Simulation summary

crystal; symmetry; system; functional; remark; result
Ti2Co2Cu(100) slab; P4/mbm; film thickness 13.3 Å; DFT (r2SCAN); -; "average nearest-neighbor distance ⟨dNN⟩ 2.420 angstrom; distance between the top and bottom atomic planes of the slab 11.98 angstrom; smallest interatomic separation 2.323 angstrom"
WTiO4; I41md; (110) surface, 11.9 Å film; DFT (r2SCAN); -; "average nearest-neighbor distance ⟨dNN⟩ 1.893 angstrom; distance between the top and bottom atomic planes of the slab 11.81 angstrom; smallest interatomic separation 1.824 angstrom"
SrCuNiF6; C2; (100) surface, 10.8 Å film; hybrid DFT (HSE06); -; "average nearest-neighbor distance ⟨dNN⟩ 1.974 angstrom; distance between the top and bottom atomic planes of the slab 9.807 angstrom; smallest interatomic separation 1.856 angstrom"
LaCu2F6(110) slab; C2/m; film thickness 11.1 Å; DFT (r2SCAN); -; "average nearest-neighbor distance ⟨dNN⟩ 2.032 angstrom; distance between the top and bottom atomic planes of the slab 9.975 angstrom; smallest interatomic separation 1.917 angstrom"
Mg3Y3PtSi2(10-10) slab; P-62m; film thickness 18.6 Å; DFT (r2SCAN); -; "average nearest-neighbor distance ⟨dNN⟩ 2.820 angstrom; distance between the top and bottom atomic planes of the slab 17.46 angstrom; smallest interatomic separation 2.693 angstrom"
Au6AgIn2(100) slab; P4_2/mnm; film thickness 8.9 Å; DFT-PBEsol; -; "average nearest-neighbor distance ⟨dNN⟩ 2.801 angstrom; distance between the top and bottom atomic planes of the slab 7.611 angstrom; smallest interatomic separation 2.769 angstrom"
Fe2Ga2S5; P63/mmc; sheet, 1 layer; r2SCAN+rVV10; not the ground state; "average nearest-neighbor distance ⟨dNN⟩ 2.317 angstrom; z_max − z_min of the atomic positions 11.90 angstrom; unit-cell parameter a 3.597 angstrom"
CaScNi2Al4(010) slab; Amm2; film thickness 6.0 Å; DFT (r2SCAN); -; "average nearest-neighbor distance ⟨dNN⟩ 2.505 angstrom; distance between the top and bottom atomic planes of the slab 4.612 angstrom; smallest interatomic separation 2.408 angstrom"
Ti2MoCu(110) slab; P4/mmm; film thickness 4.5 Å; DFT (r2SCAN); -; "average nearest-neighbor distance ⟨dNN⟩ 2.515 angstrom; distance between the top and bottom atomic planes of the slab 2.110 angstrom; smallest interatomic separation 2.507 angstrom"
YGa3Al2(10-10) slab; P-3m1; film thickness 15.7 Å; DFT (r2SCAN); -; "average nearest-neighbor distance ⟨dNN⟩ 2.688 angstrom; distance between the top and bottom atomic planes of the slab 14.51 angstrom; smallest interatomic separation 2.507 angstrom"
SrMgAg(100) slab; P4/nmm; film thickness 6.8 Å; DFT (r2SCAN); -; "average nearest-neighbor distance ⟨dNN⟩ 3.001 angstrom; distance between the top and bottom atomic planes of the slab 4.532 angstrom; smallest interatomic separation 2.796 angstrom"
HfTaB4(11-20) slab; P6/mmm; film thickness 6.2 Å; DFT (r2SCAN); -; "average nearest-neighbor distance ⟨dNN⟩ 1.995 angstrom; distance between the top and bottom atomic planes of the slab 4.829 angstrom; smallest interatomic separation 1.766 angstrom"
silver metagermanate(100) slab; Cmc2_1; film thickness 4.8 Å; DFT (r2SCAN); -; "average nearest-neighbor distance ⟨dNN⟩ 1.872 angstrom; distance between the top and bottom atomic planes of the slab 2.969 angstrom; smallest interatomic separation 1.754 angstrom"
PdNiF2(11-20) slab; R-3m; film thickness 8.6 Å; DFT-PBEsol; -; "average nearest-neighbor distance ⟨dNN⟩ 2.073 angstrom; distance between the top and bottom atomic planes of the slab 7.426 angstrom; smallest interatomic separation 1.862 angstrom"
Mg2NbPd3(101) slab; P4/mmm; film thickness 5.6 Å; DFT (r2SCAN); -; "average nearest-neighbor distance ⟨dNN⟩ 2.644 angstrom; distance between the top and bottom atomic planes of the slab 4.920 angstrom; smallest interatomic separation 2.581 angstrom"
Sc2HfCu(110) slab; P4/mmm; film thickness 6.7 Å; DFT (r2SCAN); -; "average nearest-neighbor distance ⟨dNN⟩ 2.787 angstrom; distance between the top and bottom atomic planes of the slab 4.377 angstrom; smallest interatomic separation 2.674 angstrom"
Sc5PtAu4(110) slab; P4/mmm; film thickness 4.7 Å; DFT (r2SCAN); -; "average nearest-neighbor distance ⟨dNN⟩ 2.721 angstrom; distance between the top and bottom atomic planes of the slab 2.456 angstrom; smallest interatomic separation 2.631 angstrom"
RhAsTe; P213; (001) surface, 6.2 Å film; DFT-PBEsol; -; "average nearest-neighbor distance ⟨dNN⟩ 2.447 angstrom; distance between the top and bottom atomic planes of the slab 4.579 angstrom; smallest interatomic separation 2.369 angstrom"
LaHfGe3(11-20) slab; P6_3/mmc; film thickness 9.6 Å; DFT (r2SCAN); -; "average nearest-neighbor distance ⟨dNN⟩ 2.672 angstrom; distance between the top and bottom atomic planes of the slab 9.046 angstrom; smallest interatomic separation 2.502 angstrom"
mercuric bromide; P-3m1; ultrathin sheet, 3 layers thick; HSE06+D3; -; "average nearest-neighbor distance ⟨dNN⟩ 2.826 angstrom; z_max − z_min of the atomic positions 15.83 angstrom; mean layer spacing 6.346 angstrom"
Rh4Pd; Immm; (001) surface, 6.7 Å film; DFT (r2SCAN); -; "average nearest-neighbor distance ⟨dNN⟩ 2.570 angstrom; distance between the top and bottom atomic planes of the slab 5.178 angstrom; smallest interatomic separation 2.565 angstrom"
Au2SnBi(001) slab; Pmmn; film thickness 7.8 Å; DFT (r2SCAN); -; "average nearest-neighbor distance ⟨dNN⟩ 2.810 angstrom; distance between the top and bottom atomic planes of the slab 6.295 angstrom; smallest interatomic separation 2.772 angstrom"
MnCo2Al3(110) slab; P4/mmm; film thickness 4.0 Å; DFT-PBEsol; -; "average nearest-neighbor distance ⟨dNN⟩ 2.452 angstrom; distance between the top and bottom atomic planes of the slab 2.317 angstrom; smallest interatomic separation 2.413 angstrom"
Ru2AlSi(110) slab; P4/mmm; film thickness 4.1 Å; DFT (r2SCAN); -; "average nearest-neighbor distance ⟨dNN⟩ 2.456 angstrom; distance between the top and bottom atomic planes of the slab 2.099 angstrom; smallest interatomic separation 2.426 angstrom"